uranium vanadium carbide (UVC$_2$) [Pnma], (1 0 0) slab, 5.5 Å slab | PBEsol+SOC | mean density of states in a window of roughly ±0.2 eV centred on E$_F$: 1.359 states/eV per atom | largest single-atom μ$_{orb}$ (magnitude): 0.771 Bohr magnetons
TaAu$_2$Cu intermetallic [P4mm], (1 1 0) slab, 8.1 Å slab | HSE06 | electron work function: 4.47 eV